Simulation summary

Task: estimate the PET-OMAD-S (machine-learned potential) result for Ti3TaNb2GeSi2 [Cm].
Answer: formation energy from the elements -0.68 eV/atom

Task: estimate the MS-B86bl result for PdIrNi2Ge2 [P-6m2].
Answer: formation energy from the elements -0.23 eV/atom

Task: estimate the HSE06 hybrid DFT result for WPt2Co [Cmcm] (remark: doubtful: it includes the strain energy of another functional's geometry).
Answer: formation energy from the elements -0.20 eV/atom

Q: What does RPA@r2SCAN give for Sc2B3N5 [I-4m2]?
A: The formation energy from the elements is -0.85 eV/atom.

Q: What does r2SCAN meta-GGA give for CsPuCO5 [P63/mmc]?
A: The formation energy from the elements is -2.50 eV/atom.

Task: estimate the MACE-MPA-0 (machine-learned potential) result for δ-Lu6UO12.
Answer: formation energy from the elements -3.79 eV/atom

Q: What does r2SCAN meta-GGA give for AgTmS2 [R-3m]?
A: The formation energy from the elements is -1.44 eV/atom.

Task: estimate the rSCAN result for XeF3 [P21/c] (remark: doubtful: it includes the strain energy of another functional's geometry).
Answer: formation energy from the elements -0.69 eV/atom

Q: What does WC give for Cu3AgCd2Si2S8 [C2] (remark: doubtful: it includes the strain energy of another functional's geometry)?
A: The formation energy from the elements is -0.51 eV/atom.

Task: estimate the DFT (PBEsol) result for Na2CdSiSeS3 [P2].
Answer: formation energy from the elements -0.87 eV/atom

Task: estimate the rev-vdW-DF2 result for Pd2GeS6 [C2/m].
Answer: formation energy from the elements -0.35 eV/atom

Q: What does MACE-MPA-0 (machine-learned potential) give for Al4SiO8 [C2/m]?
A: The formation energy from the elements is -3.08 eV/atom.

Q: What does optPBE-vdW give for Ti3Ru3C4 [P3m1]?
A: The formation energy from the elements is -0.04 eV/atom.

Task: estimate the DFT (PBEsol) result for Sc4SbTe2Se [I4/mmm].
Answer: formation energy from the elements -1.22 eV/atom

Task: estimate the rev-vdW-DF2 result for InB2N2Sb [P3m1].
Answer: formation energy from the elements 0.36 eV/atom

Task: estimate the SCAN+rVV10 result for Au5Al3 [Cmmm] (remark: doubtful: it includes the strain energy of another functional's geometry).
Answer: formation energy from the elements -0.41 eV/atom

Q: What does r2SCAN meta-GGA give for Ga4Al3N4As3 [R3m]?
A: The formation energy from the elements is -0.38 eV/atom.

Q: What does r2SCAN meta-GGA give for Ge3Nb3N4O6 [Amm2]?
A: The formation energy from the elements is -1.42 eV/atom.

Q: What does PET-OMAD-S (machine-learned potential) give for Mg3PtPd8 [R-3m]?
A: The formation energy from the elements is -0.30 eV/atom.

Task: estimate the DFT (PBEsol) result for CaYB2O6 [R-3].
Answer: formation energy from the elements -2.81 eV/atom

Q: What does r2SCAN meta-GGA give for PtCo5Ni4 [P3m1]?
A: The formation energy from the elements is 0.04 eV/atom.

Q: What does r2SCAN meta-GGA give for Sn2HfO4 [P42/mbc]?
A: The formation energy from the elements is -2.35 eV/atom.

Q: What does PET-OMat-S (machine-learned potential) give for CeIrAl4Ge2 [P4/mmm]?
A: The formation energy from the elements is -0.63 eV/atom.

Q: What does r2SCAN meta-GGA give for V5ReRu4 [P4/mmm]?
A: The formation energy from the elements is -0.32 eV/atom.

Task: estimate the HSE06 hybrid DFT result for Pd4Cd3 [R-3].
Answer: formation energy from the elements -0.54 eV/atom

Task: estimate the r2SCAN meta-GGA result for V2Ru [P-3m1].
Answer: formation energy from the elements -0.37 eV/atom

Q: What does r2SCAN meta-GGA give for Cd7Se5Te2 [R3m]?
A: The formation energy from the elements is -0.68 eV/atom.

Q: What does r2SCAN+D3(BJ) give for C18H10Cl2N2O4 [P21/c]?
A: The formation energy from the elements is -0.22 eV/atom.

Q: What does BEEF-vdW give for Y2ScInN [P4/mmm]?
A: The formation energy from the elements is -1.01 eV/atom.

Task: estimate the RPA@r2SCAN result for InSeS [C2/m].
Answer: formation energy from the elements -0.63 eV/atom

Task: estimate the r2SCAN+SOC result for Ca4Rh2Au2CN [I4/mmm] (remark: doubtful: it includes the strain energy of another functional's geometry).
Answer: formation energy from the elements -0.68 eV/atom

Q: What does HSE06 hybrid DFT give for UNiBi2 [P4/nmm] (remark: not the ground state; doubtful: it includes the strain energy of another functional's geometry)?
A: The formation energy from the elements is -0.44 eV/atom.